Crystal & Space group & System & Functional & Remark & Result \\
\hline
CH3CHC(O)CHCCHCHC adsorbed on Ru(0001) & - & - & rev-vdW-DF2 & - & Bader net charge Q_ads -1.42 e; work function change upon adsorption at one adsorbate per 1.02 nm² -0.76 eV; highest unscaled harmonic adsorbate frequency ω_max 3045 cm⁻¹ \\
bare TiN(100) versus amorphous SiO2 with 4.1 OH per nm² & - & initial uptake of ZrCl4 with no inhibitor, P_prec = 10 Pa & transition-state theory on r2SCAN+rVV10 (no better than guessing on published processes) & this method missed its lab check on sticking probabilities; first steps on ideal surfaces, not a film's selectivity; one patch of a glass that a learned potential made; the slab has a lower form; this approach missed its lab check on selectivity; uptake on TiN(100) may be too high & decades of uptake selectivity, TiN(100) over SiO2, at 150 °C 0.0; decades of uptake selectivity, TiN(100) over SiO2, at 250 °C 0.0; decades of uptake selectivity, TiN(100) over SiO2, at 350 °C 0.1 \\
rutile-structured TiO2 with Ti-site co-substitution of 1 Y and 1 Sb per 8-f.u. supercell & - & lowest-energy arrangement identified, unstressed, C2, a ≤ b in the ideal rutile setting, single-domain constant-strain response at 0 K & LDA & the same calculation in r2SCAN+rVV10 missed its lab check; functionals disagree on whether it's polar; the cell is polar, so this may be a frozen ferroelectric's response; undoped rutile TiO2 comes out much too soft & relative permittivity ε_r in the c direction from the D–E chord between ±1 MV/cm 126; induced polarization ΔP_c (E ∥ c, 1 MV/cm) 11.03 μC/cm2; W_st (1 MV/cm, E ∥ c) 5.28 J/cm³ \\
gas-phase reaction GaCl2(StBu) → GaCl2 + StBu & - & - & ωB97M(2)//PBE0-D3(BJ) & not checked against measurements & bond strength as the dissociation enthalpy at T = 298 K 329.6 kJ mol⁻¹ \\
a-InGaZnO (In:Ga:Zn = 2:1:1) & - & O atom (bonded to 2 In and 2 Zn; to 2 In and 1 Zn without the defect; 3.90 Å from the defect) at interstitial H (charge -1; as a hydroxyl; nearest metals Ga at 2.4 Å, Zn at 2.5 Å, In at 2.6 Å, Zn at 2.7 Å and Ga at 3.1 Å) & r²SCAN & not checked against measurements; a learned potential made the glass; metals trap two of the electrons, and in HSE06 such forms are almost never as stable as charge +1; includes a lasting rearrangement of the glass; without the cell's charged background, about 0.2 eV higher per unit of positive charge; with the core hole its sign may differ & ΔE_B(O 1s, initial state) with respect to the pristine-film O average -0.34 eV; initial-state O 1s core-level binding energy shift relative to the same atom in the defect-free structure -0.16 eV \\
gallium arsenide GaAs & - & substitutional Y on the Ga site (YGa), charge 0, atom: As with 3 Ga at 2.43 Å and 1 Y at 2.72 Å, 2.7 Å from the defect & r²SCAN & - & As Bader charge q (ground state) -0.96 e; shift in the QTAIM atomic charge of As from its value in the defect-free crystal -0.29 e \\
the reaction SiCl3N(C(CH3)(NCH3))(CH3)* → Me-amd* + SiCl3* on Si-terminated IrSi(011) (axes b < a < c) & - & Me-amd: N,N'-dimethylacetamidinate & harmonic transition-state theory on rev-vdW-DF2 & this method missed its lab check on barriers; a lower, chelated state may have been missed; only an estimate, as no saddle converged & lg(k_fwd/s⁻¹) at 200 °C 6.7; lg(k_fwd/s⁻¹) at 300 °C 7.8; lg(k_fwd/s⁻¹) at 400 °C 8.6 \\
rutile SnO2 & P42/mnm & H on O's site, in the growth that favours it most, with chemical potentials relative to the elements of -0.71 eV for H and -2.81 eV for O & r2SCAN with HSE06 band edges & not checked against measurements & formation energy in the +1 charge state with the Fermi level at the valence band maximum -0.84 eV; defect formation energy E^f for a mid-gap Fermi level 0.58 eV \\
β-Ga2O3 & C2/m & native O interstitial complexed with substitutional Ge on the Ga site (O_i–Ge_Ga), -1 charge state, on the gallium site with 4 oxygen neighbors between 1.84 and 1.87 Å & r²SCAN & such values missed their lab check, which had only other elements & defect-induced change in the 2p binding energy of one gallium atom 3.9 Å from the center of the defect (initial-state model, relative to the perfect crystal) -0.11 eV; defect-induced change in the 2p binding energy of one gallium atom 4.7 Å from the center of the defect (initial-state model, relative to the perfect crystal) -0.74 eV \\
NH2* → NH* + H* on the Si-terminated (10-11) surface of hexagonal MoSi2 & - & - & harmonic transition-state theory on optB88-vdW//rev-vdW-DF2 & the same calculation in rev-vdW-DF2 missed its lab check on barriers & lg(k_fwd/s⁻¹) at 200 °C 0.7; lg(k_fwd/s⁻¹) at 300 °C 2.9; lg(k_fwd/s⁻¹) at 400 °C 4.5; log10 of the reverse reaction rate per site in s⁻¹ at unit coverages and 300 °C 2.7 \\
NiAl intermetallic & Pm-3m & (100) surface, slab thickness 17.2 Å, surface cell 1×1, ions relaxed, plane spacing d = 1.43 Å at the cut, as-cut terminations Ni and Al, Al side, Ni atom at depth 1.31 Å (outermost atom at 0) & r²SCAN & r2SCAN probably overstates the clean faces' magnetism & outward relaxation relative to the bulk-terminated position 0.06 angstrom; lateral atomic relaxation from the bulk-truncated position 0.00 angstrom; Bader charge -2.16 e; shortest Ni-Al interatomic distance 2.412 angstrom \\
Co & Fm-3m & free-standing (100) slab, 0.69 nm thick,, 4-layer slab at 300 K, current in the [001] direction & PBEsol & not checked against measurements; a lower magnetic state may have been missed & width-normalised Sharvin conductance G_Sh/W 14.1 G₀/nm; ballistic conductance normalised to cross-sectional area 1.58 ×10¹⁵ S/m²; per-area ballistic conductance ratio (G/A)/(G/A)_bulk 0.904; relative conductivity σ/σ_bulk (constant-τ approximation, same τ for both) 0.945; percentage of ballistic conductance carried by majority-spin electrons 33 % \\
P in place of one Si atom 4.9 Å below the Ni/Si-terminated NiSi(111) surface & - & axes b < a < c & BEEF-vdW on rescaled rev-vdW-DF2 geometries & the same calculation in rev-vdW-DF2 missed its lab check on pure metals & P-on-Si defect formation energy E_f (chemical potentials: gas-phase PH3 − 3/2 H2 for P, elemental solid for Si) 0.01 eV \\
reaction Cu(P(CH3)3)(Cp)* → Cu(P(CH3)3)* + (Cp)* on Al-terminated θ-CuAl2(001) & - & - & RPBE//rev-vdW-DF2 & this method puts whole depositions too far uphill & reaction energy with each species adsorbed separately -1.02 eV \\
monoclinic HfO2 & - & C interstitial (C_i), total magnetic moment 1 μB for q = +3 and 0 μB for q = +2, metastable configuration at q = +3 & r²SCAN & one charge is never the lowest (negative U); the host also self-traps holes; such barriers missed their lab check, and real ones can be far lower & classical h⁺ capture barrier (CCD curve crossing, q_initial = +2) 0.19 eV \\
PdO2 & P42/mnm & - & RPBE//rev-vdW-DF2 & not checked against measurements; counts from a falsely ferromagnetic state of an element; has imaginary modes; open d shells are described poorly without a U & G_f at 200 °C vs. solid Pd and O2 gas at 1 bar (harmonic) 0.172 eV/atom; G_f at 300 °C vs. solid Pd and O2 gas at 1 bar (harmonic) 0.227 eV/atom; G_f at 400 °C vs. solid Pd and O2 gas at 1 bar (harmonic) 0.281 eV/atom \\
an isolated pair of neutral H and Ni atoms & - & lowest electronic state found, the interaction energy over the bare nuclei's repulsion & scalar-relativistic r2SCAN & not checked against measurements & screening function at an interatomic distance of 1.2 Å -0.00675 \\
rutile-type TiO2 with 2 substitutional Bi on the Ti sublattice and 1 vacancy on the O sublattice per 12-formula-unit cell & - & unstressed, most stable arrangement identified, Pm space group & HSE06 on r2SCAN+rVV10 geometries & not checked against measurements; the rutile cell is partly reconstructed; the rutile cell can't hold a distortion that may lower it; its symmetry isn't settled & computed band gap 3.5 eV \\
NH3 adsorbed on Si-terminated NbSi2(10-12) & - & - & rev-vdW-DF2 & this method missed its lab check & adsorption energy E_ads (negative = bound) -0.90 eV \\
2H-MoSe2:V (P63/mmc, [V] = 3.2×10²⁰ cm⁻³, 2% of Mo sites) & - & bulk layered material, ordered neutral dopants, lattice constants fixed at pristine r2SCAN+rVV10 values, SOC neglected & LAK on r2SCAN+rVV10 geometries & not checked against measurements & doped-to-undoped band velocity ratio at the Fermi surface, corrected for supercell band folding 0.95; fraction of spectral weight remaining in the unfolded band at the Fermi surface (FS) 76 %; vanadium admixture in the band at the Fermi energy 8.7 %; percentage contribution of the replaced atom to the undoped band at the Fermi level 1.4 % \\
gas-phase dissociation Si(NMe2)(OMe) → Si(OMe) + NMe2 & - & - & PBE0-D3(BJ)//ωB97X-D3(BJ) & not checked against measurements & bond dissociation energy (BDE) at 0 K 3.81 eV \\
an adatom of H on free-standing monolayer WS2 (2H) under 2% biaxial compression & - & - & HSE06 & such values missed their lab check & trap level E_t − E_v (0/-1) 2.06 eV; trap depth E_c − E_t (0/-1) 0.49 eV; absolute (0/-1) transition level (vacuum level = 0) -3.97 eV \\
a-SiO2 (4.1 OH/nm²) & - & reaction [C4H12NSi]* + Mo(CO)6 → [C4H12NSi]Mo(CO)5* + CO at a full inhibitor layer of bis(dimethylamino)dimethylsilane (bound by SiMe2(NMe2)2 + H* → SiC4H12N* + C2H7N; 2.1 per nm²), A = 1.45 nm² per cell & HSE06-D3(BJ)//r2SCAN+rVV10 & not checked against measurements; one patch of a glass that a learned potential made; the slab has a lower form & transition-state energy referenced to the reactants at infinite separation 1.10 eV; activation barrier from the adsorbed state 1.69 eV; ΔE_r for forming the adsorbed products from the non-interacting reactants 0.33 eV; net reaction energy with reactants and products at infinite separation 0.34 eV \\
zircon-type HfSiO4 & - & substitutional P on the Si site (PSi), lowest-energy configuration for each charge state & r²SCAN & not checked against measurements & ΔV_rel (q = +1, E_F = E_V) -1.8 Å3; relaxation volume in charge state +1 with the Fermi level at the conduction band minimum 2.2 Å3; strain derivative of the defect formation energy, dE_f/dε, for biaxial tension in the (001) plane, q = +1, E_F at the VBM -2 meV/%; strain derivative of the defect formation energy under uniaxial tension along [100], charge state +1, Fermi level at the VBM -1 meV/% \\